Computed values

the reaction Cu(acac)2* + O* → Cu(acac)* + CH3C(O)2CHC(CH3)O* on Cu(111) (acac: acetylacetonate) was studied in harmonic transition-state theory on rev-vdW-DF2 (remark: this method missed its lab check on barriers; the saddle is only one stage's, and another may be higher; DFT didn't follow the whole path), where its log10(k_f/s⁻¹) at 200 °C, per site at unit coverages equals 2.5, its log10(k_f/s⁻¹) at 300 °C, per site at unit coverages equals 3.9, its log10(k_f/s⁻¹) at 400 °C, per site at unit coverages equals 4.9 and its lg(k_rev/s⁻¹) at 300 °C, site-normalised, unit coverages equals 7.8. the reaction Ru(C2H5)Cp(CO)* → Ru(C2H5)(CO)* + (Cp)* on Ru(0001) was studied in harmonic transition-state theory on optB88-vdW//rev-vdW-DF2 (remark: the same calculation in rev-vdW-DF2 missed its lab check on barriers; DFT didn't follow the whole path), where its log10 of the forward rate constant in s⁻¹ at 200 °C equals 8.5, its log10 of the forward rate constant in s⁻¹ at 300 °C equals 9.4, its log10 of the forward rate constant in s⁻¹ at 400 °C equals 10.1 and its lg(k_rev/s⁻¹) at 300 °C, site-normalised, unit coverages equals 2.1. Within harmonic transition-state theory on r²SCAN+rVV10//rev-vdW-DF2, splitting of chemisorbed SiCl3CH3 into adsorbed SiCl2CH3 and a chlorine adatom on Si-terminated MoSi2(112) with the tetragonal structure (remark: the same calculation in rev-vdW-DF2 missed its lab check on barriers) is found to have a log10 of the forward rate constant in s⁻¹ at 200 °C of 2.4, a log10 of the forward rate constant in s⁻¹ at 300 °C of 4.1, a log10 of the forward rate constant in s⁻¹ at 400 °C of 5.3, a lg(k_rev/s⁻¹) at 300 °C, site-normalised, unit coverages of -7.7 and a log10 of the reactive sticking coefficient at 300 °C of -8.3. Within harmonic transition-state theory on r²SCAN+rVV10//rev-vdW-DF2, the conversion of surface-bound Al(CH3)3 and RhCl(CO)2 into surface-bound Al(CH3)3Cl and Rh(CO)2 on Rh(111) (remark: the same calculation in rev-vdW-DF2 missed its lab check on barriers; only an estimate, as no saddle converged; the slab's lower magnetic state isn't used) is found to have a log10(k_f/s⁻¹) at 200 °C, per site at unit coverages of -0.2, a log10(k_f/s⁻¹) at 300 °C, per site at unit coverages of 2.2 and a log10(k_f/s⁻¹) at 400 °C, per site at unit coverages of 3.9. the reaction TiBr* → Ti* + Br* on Si-terminated C54-TiSi2(111) precovered with 8.8 Si per nm² (1.36 nm² cell) was studied in harmonic transition-state theory on rev-vdW-DF2 (remark: this method missed its lab check on clean surfaces' barriers), where its log10 of the forward rate constant in s⁻¹ at 200 °C equals 1.5, its log10 of the forward rate constant in s⁻¹ at 300 °C equals 3.3, its log10 of the forward rate constant in s⁻¹ at 400 °C equals 4.6 and its lg(k_rev/s⁻¹) at 300 °C, site-normalised, unit coverages equals 10.7. the surface reaction SiF3CH3(a) → CH3(a) + SiF3(a) over Ni-terminated Ni2Si(100) (δ phase, axes b < a < c) was studied in harmonic transition-state theory on RPBE//rev-vdW-DF2 (remark: the reactant is unbound in this method, so this means little), where its log10 of the forward rate constant in s⁻¹ at 200 °C equals 0.9, its log10 of the forward rate constant in s⁻¹ at 300 °C equals 2.7 and its log10 of the forward rate constant in s⁻¹ at 400 °C equals 4.0. Within harmonic transition-state theory on RPBE//rev-vdW-DF2, CH2CHC(O)CCHC(ads) → CHCHC(O)CCHC(ads) + H(ads) on the Mo(110) surface is found to have a log10 of the forward rate constant in s⁻¹ at 200 °C of 8.1, a log10 of the forward rate constant in s⁻¹ at 300 °C of 9.0, a log10 of the forward rate constant in s⁻¹ at 400 °C of 9.6 and a lg(k_rev/s⁻¹) at 300 °C, site-normalised, unit coverages of 4.1. Within harmonic transition-state theory on rev-vdW-DF2, the IrO(CH2CHCH2)* fragmentation step giving IrO* + CH2CHCH2* on an Ir(211) slab (remark: this method missed its lab check on barriers) is found to have a log10 of the forward rate constant in s⁻¹ at 200 °C of 9.9, a log10 of the forward rate constant in s⁻¹ at 300 °C of 10.5, a log10 of the forward rate constant in s⁻¹ at 400 °C of 10.9 and a lg(k_rev/s⁻¹) at 300 °C, site-normalised, unit coverages of 1.1. RhF* + H* → Rh* + HF* on RhAl(110) (mixed Al/Rh termination) was studied in harmonic transition-state theory on rev-vdW-DF2 (remark: this method missed its lab check on barriers; the saddle is only one stage's, and another may be higher; DFT didn't follow the whole path), where its log10(k_f/s⁻¹) at 200 °C, per site at unit coverages equals 6.4, its log10(k_f/s⁻¹) at 300 °C, per site at unit coverages equals 7.5, its log10(k_f/s⁻¹) at 400 °C, per site at unit coverages equals 8.3 and its lg(k_rev/s⁻¹) at 300 °C, site-normalised, unit coverages equals 11.6. the transfer of CH3CH(CH2)CH3 from adsorbed Al(CH3CH(CH2)CH3)I to the Al-terminated γ-TiAl(110) surface to leave adsorbed AlI was studied in harmonic transition-state theory on RPBE//rev-vdW-DF2, where its log10 of the forward rate constant in s⁻¹ at 200 °C equals 8.0, its log10 of the forward rate constant in s⁻¹ at 300 °C equals 8.8, its log10 of the forward rate constant in s⁻¹ at 400 °C equals 9.3 and its lg(k_rev/s⁻¹) at 300 °C, site-normalised, unit coverages equals 10.1. Within harmonic transition-state theory on RPBE//rev-vdW-DF2, the surface reaction Ti(CH3CH(CH2)CH3)F3(ads) → TiF3(ads) + CH3CH(CH2)CH3(ads) on Al-terminated Al3Ti(110) (remark: the saddle has no imaginary mode on a rigid slab; the program warned about an electronic state) is found to have a log10 of the forward rate constant in s⁻¹ at 200 °C of 4.7, a log10 of the forward rate constant in s⁻¹ at 300 °C of 6.2, a log10 of the forward rate constant in s⁻¹ at 400 °C of 7.2 and a lg(k_rev/s⁻¹) at 300 °C, site-normalised, unit coverages of 8.0. Within harmonic transition-state theory on RPBE//rev-vdW-DF2, the fragmentation of adsorbed CH2CH into CH2 and CH adspecies on Si-terminated Mo5Si3(110) is found to have a log10 of the forward rate constant in s⁻¹ at 200 °C of 3.3, a log10 of the forward rate constant in s⁻¹ at 300 °C of 5.0, a log10 of the forward rate constant in s⁻¹ at 400 °C of 6.2 and a lg(k_rev/s⁻¹) at 300 °C, site-normalised, unit coverages of 3.3. SiH4_ads + F_ads → SiH3_ads + HF_ads over MnP-type RhSi(011) with Si termination (cell axes b < a < c) was studied in harmonic transition-state theory on rev-vdW-DF2 (remark: this method missed its lab check on barriers; only an estimate, as no saddle converged), where its log10(k_f/s⁻¹) at 200 °C, per site at unit coverages equals 2.9, its log10(k_f/s⁻¹) at 300 °C, per site at unit coverages equals 4.5, its log10(k_f/s⁻¹) at 400 °C, per site at unit coverages equals 5.6 and its lg(k_rev/s⁻¹) at 300 °C, site-normalised, unit coverages equals 9.0. Within harmonic transition-state theory on r²SCAN+rVV10//rev-vdW-DF2, CH3C(CH2)N(ads) → CH3C(CH)N(ads) + H(ads) on the Co(0001) surface (remark: the same calculation in rev-vdW-DF2 missed its lab check on barriers) is found to have a log10 of the forward rate constant in s⁻¹ at 200 °C of 7.0, a log10 of the forward rate constant in s⁻¹ at 300 °C of 8.1, a log10 of the forward rate constant in s⁻¹ at 400 °C of 8.9 and a lg(k_rev/s⁻¹) at 300 °C, site-normalised, unit coverages of 8.4. Within harmonic transition-state theory on RPBE//rev-vdW-DF2, the reaction Sc(CH3NCH2)(N(CH3)2)* → Sc(N(CH3)2)* + CH3NCH2* on Al/Sc-terminated Al3Sc(111) is found to have a log10 of the forward rate constant in s⁻¹ at 200 °C of 1.6, a log10 of the forward rate constant in s⁻¹ at 300 °C of 3.6, a log10 of the forward rate constant in s⁻¹ at 400 °C of 4.9 and a lg(k_rev/s⁻¹) at 300 °C, site-normalised, unit coverages of 6.1. the reaction Al(acac)(CH3)2* → Al(CH3)2* + acac* on Al-terminated θ-CuAl2(001) (acac: acetylacetonate) was studied in harmonic transition-state theory on RPBE//rev-vdW-DF2, where its log10 of the forward rate constant in s⁻¹ at 200 °C equals 2.8, its log10 of the forward rate constant in s⁻¹ at 300 °C equals 4.6, its log10 of the forward rate constant in s⁻¹ at 400 °C equals 5.8 and its log10 of the reactive sticking coefficient at 300 °C equals -14.0.